* unmodified iridium (111), ordered monolayer of the thiol C11H22S (R-SH → RS* + ½ H2, R = undec-10-enyl), grafting density 4.49 molecules/nm², 2 per simulation cell: optB88-vdW on rev-vdW-DF2 geometries (remark: not checked against measurements; a thicker slab probably binds a little more strongly) reaction energy per molecule relative to the uncoated surface and gas-phase molecules (negative = favorable) -2.83 eV
* bare Pt(111), ordered monolayer of the amine C8H19N (R-NH2 → RNH2*, R = octyl), 3.75 molecules per nm², 1 per cell: rev-vdW-DF2 (remark: not checked against measurements) reaction energy per molecule relative to the uncoated surface and gas-phase molecules (negative = favorable) -1.72 eV, area-normalized reaction energy with respect to the uncoated substrate and the vapor (negative values favorable) -6.4 eV/nm², work function of the unfunctionalized surface 5.99 eV
* unmodified rhodium (111), ordered monolayer of the phosphonic acid C12H24F3O3P (R-PO(OH)2 → RPO3H* + ½ H2, R = 12,12,12-trifluorododecyl), grafting density 3.22 molecules/nm², 1 per simulation cell: BEEF-vdW on rev-vdW-DF2 geometries (remark: not checked against measurements) reaction energy per molecule relative to the uncoated surface and gas-phase molecules (negative = favorable) -1.91 eV, work function of the unfunctionalized surface 5.37 eV
* unmodified molybdenum (110), ordered monolayer of the carboxylic acid C12H22O2 (R-COOH → RCOO* + ½ H2, R = undec-10-enyl), grafting density 4.09 molecules/nm², 2 per simulation cell: BEEF-vdW on rev-vdW-DF2 geometries (remark: not checked against measurements; a carboxylate has bent over, and binds through its carbon too) reaction energy per molecule relative to the uncoated surface and gas-phase molecules (negative = favorable) -2.34 eV
* clean (110) facet of NiAl, ordered monolayer of the carboxylic acid C12H25NO2 (R-COOH → RCOO* + ½ H2, R = 11-aminoundecyl), grafting density 3.46 molecules/nm², 2 per simulation cell: optB88-vdW on rev-vdW-DF2 geometries (remark: not checked against measurements) reaction energy per molecule relative to the uncoated surface and gas-phase molecules (negative = favorable) -2.91 eV
* unmodified aluminum (111), ordered monolayer of the phosphonic acid C11H23O3P (R-PO(OH)2 → RPO3H* + ½ H2, R = undec-10-enyl), grafting density 3.63 molecules/nm², 1 per simulation cell: rev-vdW-DF2 (remark: not checked against measurements; a thicker slab binds a little more weakly) reaction energy per molecule relative to the uncoated surface and gas-phase molecules (negative = favorable) -3.33 eV, area-normalized reaction energy with respect to the uncoated substrate and the vapor (negative values favorable) -12.1 eV/nm²
* bare tetragonal SrTiO3(001), TiO2-ended, ordered monolayer of the alcohol C4H10O (R-OH → RO* + H*, R = butyl, H* on a surface anion), grafting density 3.3 molecules/nm², 1 per simulation cell: r2SCAN+rVV10 on rev-vdW-DF2 geometries (remark: not checked against measurements) reaction energy per molecule relative to the uncoated surface and gas-phase molecules (negative = favorable) -1.91 eV
* adsorbate-free rutile-type TiO2(110), ordered monolayer of the sulfonic acid C4H10O3S (R-SO3H → RSO3* + H*, R = butyl, H* on a surface anion), grafting density 5.23 molecules/nm², 2 per simulation cell: BEEF-vdW on rev-vdW-DF2 geometries (remark: not checked against measurements; sensitive to the slab's thickness; not every molecule is bonded to the surface; protons moved, so the layer isn't quite the equation's product) reaction energy per molecule relative to the uncoated surface and gas-phase molecules (negative = favorable) -1.21 eV
* bare wurtzite ZnO(10-10), ordered monolayer of the phosphonic acid C10H6F17O3P (R-PO(OH)2 → RPO3H* + H*, R = 1H,1H,2H,2H-perfluorodecyl, H* on a surface anion), grafting density 2.39 molecules/nm², 2 per simulation cell: rev-vdW-DF2 (remark: not checked against measurements) reaction energy per molecule relative to the uncoated surface and gas-phase molecules (negative = favorable) -3.93 eV, area-normalized reaction energy with respect to the uncoated substrate and the vapor (negative values favorable) -9.4 eV/nm²
* unmodified titanium (0001), ordered monolayer of the phosphonic acid C10H6F17O3P (R-PO(OH)2 → RPO3H* + ½ H2, R = 1H,1H,2H,2H-perfluorodecyl), grafting density 2.69 molecules/nm², 1 per simulation cell: rev-vdW-DF2 (remark: not checked against measurements; r2SCAN+rVV10's magnetism here may be an artefact; a packing that reacted further is lower, so the layer may not last; without spin, though the layer may be magnetic) reaction energy per molecule relative to the uncoated surface and gas-phase molecules (negative = favorable) -4.74 eV, area-normalized reaction energy with respect to the uncoated substrate and the vapor (negative values favorable) -12.8 eV/nm²
* clean (100) facet of MgO, ordered monolayer of the sulfonic acid C18H38O3S (R-SO3H → RSO3* + H*, R = octadecyl, H* on a surface anion), grafting density 3.79 molecules/nm², 1 per simulation cell: rev-vdW-DF2 (remark: not checked against measurements) reaction energy per molecule relative to the uncoated surface and gas-phase molecules (negative = favorable) -3.15 eV, area-normalized reaction energy with respect to the uncoated substrate and the vapor (negative values favorable) -11.9 eV/nm²
* bare monoclinic ZrO2(001), ordered monolayer of the phosphonic acid C18H39O3P (R-PO(OH)2 → RPO3H* + H*, R = octadecyl, H* on a surface anion), 3.73 molecules per nm², 1 per cell: BEEF-vdW on rev-vdW-DF2 geometries (remark: not checked against measurements; the surface may rebuild to a lower form; includes a rearrangement of the surface) reaction energy per molecule relative to the uncoated surface and gas-phase molecules (negative = favorable) -3.63 eV
* unmodified copper (100), ordered monolayer of the thiol C11H22S (R-SH → RS* + ½ H2, R = undec-10-enyl), grafting density 3.94 molecules/nm², 1 per simulation cell: BEEF-vdW on rev-vdW-DF2 geometries (remark: not checked against measurements; without the metal adatoms that real thiolates bind) reaction energy per molecule relative to the uncoated surface and gas-phase molecules (negative = favorable) -1.71 eV
* bare hexagonal La2O3(0001), ordered monolayer of C6H6O (R-OH → RO* + H*, R = phenyl, H* on a surface anion), grafting density 4.99 molecules/nm², 2 per simulation cell: rev-vdW-DF2 (remark: not checked against measurements; includes a rearrangement of the surface) reaction energy per molecule relative to the uncoated surface and gas-phase molecules (negative = favorable) -1.65 eV, area-normalized reaction energy with respect to the uncoated substrate and the vapor (negative values favorable) -8.2 eV/nm²
* unmodified gold (111), ordered monolayer of the carboxylic acid C7HF5O2 (R-COOH → RCOO* + ½ H2, R = pentafluorophenyl), grafting density 2.75 molecules/nm², 1 per simulation cell: optB88-vdW on rev-vdW-DF2 geometries (remark: not checked against measurements; without the herringbone reconstruction) reaction energy per molecule relative to the uncoated surface and gas-phase molecules (negative = favorable) -0.23 eV
* bare TiC(100), ordered monolayer of the carboxylic acid C13H26O2 (R-COOH → RCOO* + ½ H2, R = dodecyl), 4.29 molecules per nm², 2 per cell: BEEF-vdW on rev-vdW-DF2 geometries (remark: not checked against measurements) reaction energy per molecule relative to the uncoated surface and gas-phase molecules (negative = favorable) -1.67 eV, work function of the unfunctionalized surface 4.65 eV